{"compound": "Cu1 Ga1 Hg1 I6", "space_group": "C2", "method": "r²SCAN+rVV10", "computed lowest direct bandgap [eV]": 1.64}
{"compound": "Be1 Cu1 In1 S3", "space_group": "Cc", "method": "HSE", "computed band gap Eg [eV]": 2.03}
{"compound": "F6 Li1 Lu1 Tl2", "space_group": "Fm-3m", "method": "DD-RSH-CAM with spin-orbit coupling", "offset of the lowest direct gap above the band gap calculated with DD-RSH-CAM [eV]": 0.00}
{"compound": "C1 F2 Sc2", "space_group": "R-3m", "system": "start: HSE06", "method": "GW (G₀W₀@HSE06)", "computed band gap Eg [eV]": 2.37}
{"compound": "RbNiCl3", "space_group": "Pm-3m", "method": "r²SCAN+U", "mass per unit volume [g/cm^3]": 3.60, "formation energy with respect to competing phases [meV per atom]": 55}
{"compound": "B2 Sn1 V5", "space_group": "I4/mcm", "method": "r²SCAN", "V/N [Å³/atom]": 12.4}
{"compound": "N3 Sc1 Ta3", "space_group": "P63mc", "system": "no spin", "method": "r²SCAN", "E_f [eV per atom]": -1.41}
{"compound": "γ-MnS", "space_group": "P63mc", "method": "HSE", "computed lowest direct bandgap [eV]": 3.99}
{"compound": "Ac2TiSeS4", "space_group": "P21", "method": "r²SCAN+rVV10", "mass per unit volume [g/cm^3]": 6.15, "formation energy with respect to competing phases [meV per atom]": 14, "cohesive energy [eV per atom]": 5.57}
{"compound": "TbNiGa2", "space_group": "Cmmm", "method": "GGA-PBE", "remark": "4f moments left out", "magnetic moment [μ_B/atom]": 0.00}
{"compound": "F3 K1 O4 Ta2", "space_group": "I4/mmm", "method": "r²SCAN+rVV10", "V/N [Å³/atom]": 12.7}
{"compound": "H5 Rh1 Sr2", "space_group": "P4/nmm", "lab value": "H5 Rh1 Sr2 (fluorite-type metal lattice, Fm-3m): density = 4.2 g/cm³", "method": "r²SCAN+rVV10", "mass per unit volume [g/cm^3]": 4.34, "formation energy with respect to competing phases [meV per atom]": -9, "cohesive energy [eV per atom]": 3.35}
{"compound": "As3 Cd2 Cs3 Zn1", "space_group": "P-62m", "method": "HSEsol", "magnetic moment [μ_B/atom]": 0.00}
{"compound": "F6 Sn1 Zn1", "space_group": "R-3", "method": "GGA-PBE", "E_f [eV per atom]": -2.41}
{"compound": "Bi9 In9 Pb2", "space_group": "Pmm2", "method": "r²SCAN", "magnetic moment [μ_B/atom]": 0.00}
{"compound": "Ga9 Li8 Sr2", "space_group": "R3", "method": "r²SCAN", "mass per unit volume [g/cm^3]": 4.12, "formation energy with respect to competing phases [meV per atom]": 59, "density of states at the Fermi energy [per eV per atom]": 0.35}
{"compound": "Au2 Ge1 Hg1 Te4", "space_group": "I222", "method": "r²SCAN+rVV10", "magnetic moment [μ_B/atom]": 0.00}
{"compound": "La1 Mg2 O5 Tl1", "space_group": "Cmcm", "method": "HSE", "computed lowest direct bandgap [eV]": 3.43}
{"compound": "NaLaAu2Si2", "space_group": "P-3m1", "method": "PBE, from the elastic constants", "compressional wave speed in the polycrystal [km s⁻¹]": 3.24, "transverse elastic wave velocity vt of the polycrystalline material [km s⁻¹]": 1.84, "Debye temperature θD calculated from elastic constants [K]": 208}
{"compound": "Sc2Ni2Sn", "space_group": "P4/mbm", "method": "r²SCAN", "mass per unit volume [g/cm^3]": 6.43, "formation energy with respect to competing phases [meV per atom]": 8, "cohesive energy [eV per atom]": 4.72, "density of states at the Fermi energy [per eV per atom]": 0.69}
{"compound": "Na2Sr(OH)2S·6H2O", "space_group": "Pm", "method": "r²SCAN+rVV10", "magnetic moment [μ_B/atom]": 0.00}
{"compound": "Mg1 Si2 Ta2", "space_group": "P4/mbm", "method": "r²SCAN", "magnetic moment [μ_B/atom]": 0.00}
{"compound": "Na2FeCuAs2", "space_group": "P-4m2", "method": "r²SCAN", "maximum local magnetic moment [Bohr magnetons]": 3.19, "μ_0M_s [T]": 0.00, "E(lowest non-FM order) − E(FM) [meV per magnetic atom]": -297}
{"compound": "Br1 Cu1 Se2", "space_group": "P21/c", "method": "r²SCAN+D4", "mass per unit volume [g/cm^3]": 4.93, "formation energy with respect to competing phases [meV per atom]": -25}